Calculated properties

r2SCAN gives Zn2Si2AsP3 (C2) a heat of formation of -0.37 eV atom⁻¹.
r2SCAN+rVV10 gives Ge4SiS6 (#9) a heat of formation of -0.30 eV atom⁻¹.
optB86b-vdW gives Cu5Ge (#155) a heat of formation of -0.01 eV atom⁻¹.
r2SCAN predicts that Ba3Ta2O7 (#139) has a heat of formation of -3.09 eV atom⁻¹.